Computed values

r2SCAN+rVV10 gives LaAu3Te3 [R-3] a field gradient Vzz (Au) of 19.5 ×10²¹ V/m² and a field gradient's asymmetry (Au) of 0.66.

DFT-r2SCAN predicts that rhombohedral AgOsF6 [R-3, no. 148] has a field gradient Vzz (Os) of -0.88 ×10²¹ V/m², a field gradient's asymmetry (Os) of 0.09, a quadrupole coupling size (Os) of 18.2 MHz and a highest NQR line (Os) of 9.12 MHz.

DFT-r2SCAN predicts that Ni3Au2Ga8 [Cmmm] has a field gradient Vzz (Au) of -5.11 ×10²¹ V/m², a field gradient's asymmetry (Au) of 0.55, a quadrupole coupling size (Au) of 67.6 MHz and a highest NQR line (Au) of 35.5 MHz.

DFT-r2SCAN predicts that tetragonal SrAu4Ge3 [P4/mmm, no. 123] has a field gradient Vzz (Au) of 9.66 ×10²¹ V/m² and a field gradient's asymmetry (Au) of 0.41.

r2SCAN+rVV10 predicts that rhombohedral SnSb2Te4 [R-3m, no. 166] has a field gradient Vzz (Sn) of 0.33 ×10²¹ V/m², a field gradient Vzz (Sb) of -0.44 ×10²¹ V/m², a field gradient's asymmetry (Sb) of 0.00, a quadrupole coupling size (Sb) of 5.78 MHz and a highest NQR line (Sb) of 1.74 MHz.

DFT-r2SCAN gives monoclinic Ca2Pd2Au [C2/c, no. 15] a field gradient Vzz (Au) of -20.0 ×10²¹ V/m², a field gradient's asymmetry (Au) of 0.08, a quadrupole coupling size (Au) of 265 MHz and a highest NQR line (Au) of 133 MHz.

r2SCAN+rVV10 gives trigonal Sr2AgAuBi2 [P3m1, no. 156] a field gradient Vzz (Au) of 28.8 ×10²¹ V/m², a field gradient's asymmetry (Au) of 0.00, a quadrupole coupling size (Au) of 380 MHz and a highest NQR line (Au) of 190 MHz.

DFT-r2SCAN gives monoclinic Na5OsO6 [C2/m, no. 12] a field gradient Vzz (Os) of 14.0 ×10²¹ V/m², a field gradient's asymmetry (Os) of 0.11, a quadrupole coupling size (Os) of 291 MHz and a highest NQR line (Os) of 146 MHz.